zinc-blende ZnS(110), with one H2S for each top Zn, a third of them split into SH and H, gain peak (mostly the S-H stretch of weakly hydrogen-bonded SH bonded to three Zn) in the infrared difference spectrum (after less before, reacting groups only, field normal to the surface, 20 cm-1 line width) of the step S-H* + HfCl4 → S-HfCl3* + HCl, 1.2 nm² cell by r2SCAN+rVV10 (remark: not checked against measurements; the product may have lower forms) -> IR intensity increase ΔI per cell, as one line of the same peak height 18 km/mol
CH3CH(CH3)NCHCNCH(CH3)CH3 on the Co/Si-terminated (110) surface of CoSi2 by r2SCAN+rVV10//rev-vdW-DF2 (remark: the same calculation in rev-vdW-DF2 missed its lab check) -> formation energy referenced to gas-phase CH4, NH3 and H2 6.43 eV
C-type Dy2O3, titanium at the dysprosium position, site 8a, first shell 6 × O at 2.28 Å on average, μ_i = μ_i(elemental) by rev-vdW-DF2 with HSE06 band edges (remark: the guest's 4f shell is frozen; not checked against measurements) -> ΔH_f (E_F = E_VBM + E_g/2) 1.01 eV
SnCl + GeH3Cl abstraction channel of the gas-phase SnCl2 + GeH3 reaction by transition-state theory with Eckart tunneling on ωB97M-V//ωB97X-D3(BJ) (remark: overstated, as the saddle lies below the reactants) -> high-pressure-limit log₁₀(reaction efficiency per collision) at 100 °C -3.7, high-pressure-limit log₁₀(reaction efficiency per collision) at 200 °C -3.8, high-pressure-limit log₁₀(reaction efficiency per collision) at 300 °C -3.9, high-pressure-limit log₁₀(reaction efficiency per collision) at 400 °C -3.9
aminated m-HfO2(001) with 3.8 bridging NH2/nm² and 3.8 bridging OH/nm², C atom (bonded to 3 H and C; one of 2 alike) of intact adsorbed iPrOH, surface concentration Γ = 0.95 nm⁻² by PBEsol ΔSCF on r2SCAN+rVV10 geometries (remark: its lab check passed, but had no case like this; the surface is metastable, as it has a lower form) -> E_B(C 1s) (adsorbate-free surface E_vac = 0, calibrated to one experimental line) 290.17 eV
cubic diamond (C), aluminum–vacancy pair, spin magnetic moments of 0 and 1 μB in charge states +1 and 0, respectively by HSE06 + one-dimensional multiphonon theory (remark: from an extrapolated curve; other routes probably dominate; such values missed their lab check badly, and real capture can be far faster) -> hole capture cross section by direct multiphonon emission at 300 K for the defect in charge state 0 6.6e-17 cm², hole capture cross section by direct multiphonon emission at 150 K for the defect in charge state 0 7.6e-17 cm², hole capture cross section by direct multiphonon emission at 450 K for the defect in charge state 0 7.9e-17 cm², direct multiphonon hole capture coefficient at 300 K for the defect in charge state 0 9.8e-10 cm³/s, thermal activation energy of σ_p near 300 K, hole capture by the defect in charge state 0 0.00 eV
a-Ga-Zn-O (cation ratio Ga:Zn = 5:1), O atom (bonded to 2 Ga and 1 Zn; 3.83 Å from the defect) at interstitial H (charge +1; as a hydroxyl; nearest metals Ga at 2.4 Å, Ga at 2.4 Å, Ga at 2.8 Å, Ga at 3.0 Å and Ga at 3.1 Å) by LAK on r2SCAN geometries (remark: such values missed their lab check; a learned potential made the glass) -> ¹⁷O C_Q 4.90 MHz
hexagonal GaN, palladium at the gallium position, charge +1, spin 1, about C3v symmetry, nucleus: Ga with 4 N at 1.93 to 1.98 Å, 3.18 Å from the atom with the most spin, mean of 3 alike by DD-PBE0 on HSE06 geometries (remark: the isotropic part lacks core polarization) -> ⁶⁹Ga isotropic hyperfine coupling -17.2 MHz, anisotropic part (A∥ − a_iso)/2 of the ⁶⁹Ga hyperfine interaction 0.47 MHz
reaction Ti(N(CH3)2)3(Cp)* → Ti(N(CH3)2)3* + (Cp)* on Si-terminated C54-TiSi2(111) precovered with 8.8 Cl per nm², slab area 1.82 × 10⁻¹⁴ cm² per cell by harmonic transition-state theory on rev-vdW-DF2 (remark: this method missed its lab check on clean surfaces' barriers; the surface itself rearranges; the layer rearranges into a lower form than its reference; an adsorbed state may be short-lived; counts from the reactant's rearranged layer; may include a further rebuilding of the surface; a lower path may have been missed; may be too fast, as any rise to the separated fragments isn't counted) -> log10 of the forward rate coefficient in s⁻¹ at 200 °C -4.6, log10 of the forward rate coefficient in s⁻¹ at 300 °C -1.4, log10 of the forward rate coefficient in s⁻¹ at 400 °C 0.8
CH3OH(ad) → CH2OH(ad) + H(ad) on Cp/Ir(111) (Cp precoverage 1.9 × 10¹⁴ cm⁻²), slab area 1.61 × 10⁻¹⁴ cm² per cell by optB88-vdW//rev-vdW-DF2 (remark: not checked against measurements; the layer has a lower arrangement that the search missed) -> reaction energy for separately adsorbed reactants and products -0.15 eV
amorphous SiO2 with a surface F coverage of 4.1 nm⁻², etch step (*O)3SiF + HF(g) → (*O)2SiF2 + *OH (HF breaking the Si-O back bond), attack on the 1.64 Å bond of the Si with pre-reaction bonds to F (1.56 Å) and O (1.61, 1.62, 1.64 Å), in a cell of 1.45 nm² by r2SCAN+rVV10 (remark: one patch of a glass that a learned potential made; one site of one small amorphous model; the surface is metastable, as it has a lower form) -> difference in outward supercell dipole between the transition state and the starting surface (TS minus surface) -0.21 e Å, change in outward dipole moment per cell from the initial surface to the adsorbed products 0.01 e Å
N2H4* + O* → NH2NH* + OH* over Ru(10-15) at an O precoverage of 8.9 per nm², slab area 1.35 × 10⁻¹⁴ cm² per cell by r2SCAN+rVV10//rev-vdW-DF2 (remark: not checked against measurements; the layer rearranges into a higher form than its reference, and a lower one may exist; the search may have missed a lower arrangement of the layer) -> reaction energy for separately adsorbed reactants and products 0.06 eV
zinc-blende SiGe (F-43m), interstitial Mn, an ordered alloy, charge +1, spin 2, about C3v symmetry, nucleus: Mn with 4 Si at 2.40 to 2.52 Å and 6 Ge at 2.81 to 2.83 Å, part of the defect and with the most spin by DD-PBE0 on HSE06 geometries (remark: not checked against measurements) -> e²Qq/h (⁵⁵Mn) -50.5 MHz
HfN (Fm-3m, cubic), antimony at the hafnium position, rich limits from the elemental reference phases or the onset of spontaneous vacancy formation, neglecting secondary compound phases by r²SCAN (remark: not checked against measurements) -> heat of solution of bulk antimony at the Hf-rich limit 7.26 eV, heat of solution of bulk antimony at the N-rich limit 6.37 eV
the reaction Mo((CH3)3CN)2(N(CH3)2)2* → Mo((CH3)3CN)2(CH3NCH2)(N(CH3)2)* + H* on Mo(110) precovered with 14.3 Zn per nm², 1.75 nm² cell by harmonic transition-state theory on RPBE//rev-vdW-DF2 (remark: may be too fast, as any rise to the separated fragments isn't counted) -> log10 of the reactive sticking probability at 300 °C -32.6
cation-codoped polar orthorhombic HfO2 containing Ba (3.12% of cation sites) and Ta (6.25% of cation sites), unstressed, disorder represented by a single Hf29Ta2BaO64 quasirandom cell by r2SCAN+rVV10 -> V per cation 33.48 Å³, average polar anion displacement relative to the fluorite structure 0.291 angstrom
C on O's site near the interface of amorphous HfO2 on amorphous InGaZn4O7, 0.2 Å into the amorphous HfO2 from interface 1 by HSE (remark: one site in one model; one charge is only metastable; includes a wider rearrangement of the stack; this method missed its lab check) -> Fermi level above the amorphous InGaZn4O7 VBM at which charge states 0 and -2 have equal formation energy 3.29 eV
Ta (Im-3m, cubic), N–vacancy complex, N neighboring 6 Ta, incl. vacancy formation, μ_N from N2(g) by r²SCAN (remark: not checked against measurements) -> heat of solution without zero-point correction -0.18 eV, solution energy E_sol including zero-point energy -0.16 eV
cyclo[C(CH2)CHCCHCH]* → cyclo[C(CH2)CCCHCH]* + H* on the Al-terminated D0_23-ZrAl3(110) surface by r2SCAN+rVV10//rev-vdW-DF2 (remark: the same calculation in rev-vdW-DF2 missed its lab check) -> activation barrier relative to the adsorbed reactant 0.88 eV
monolayer SnGeSeTe in the SnS structure (Ge, Se above, Sn, Te below), clamped-lattice coherent switching, path coordinate s taken over all atoms by r2SCAN+rVV10 (remark: not checked against measurements; the gap closes away from the polar form, so it's sensitive to the k-mesh) -> E_rel at s = 0.17 Å (reference: s = 0) 31.5 meV per 4-atom cell, E_rel at s = 0.31 Å (reference: s = 0) 110.5 meV per 4-atom cell, E_rel at s = 0.47 Å (reference: s = 0) 212.4 meV per 4-atom cell, E_rel at s = 0.63 Å (reference: s = 0) 302.2 meV per 4-atom cell, E_rel at s = 0.79 Å (reference: s = 0) 340.6 meV per 4-atom cell
BeTe (F-43m, cubic), under uniaxial tension along [111], all other stress components relaxed by RPBE (remark: the same calculation in r2SCAN missed its lab check) -> theoretical tensile strength, taken at the first true-stress peak 8.49 GPa
α-Al2O3 (R-3c), Mo on Al's site, charge +2, spin 1/2, about C1 symmetry, nucleus: Mo with 6 O at 1.81 to 2.02 Å, part of the defect and with the most spin by DD-PBE0 on HSE06 geometries -> Voronoi atomic spin population ρ 0.792 electrons
pristine copper (111) substrate, Ti atom (bonded to 4 O, and to Cu of the surface) of intact adsorbed Ti(OMe)4, surface concentration Γ = 1.14 nm⁻² by r2SCAN+rVV10 -> min. Ti-O bond distance 1.77 angstrom, max. Ti-O bond distance 1.86 angstrom, interatomic distance of the Ti-Cu bond (adsorbate to substrate) 3.17 angstrom, height along the surface normal, measured from the adsorbate-free slab's topmost heavy atom 2.8 angstrom
gas-phase EI fragmentation pathway Co(CF3)(CO)4 + e⁻ → [Co(CO)4]⁺ + CF3 + 2e⁻ by PBE0-D3(BJ)//ωB97X-D3(BJ) (remark: not checked against measurements; a ground state's spin is unsure) -> thermochemical threshold E_th(0 K) 9.31 eV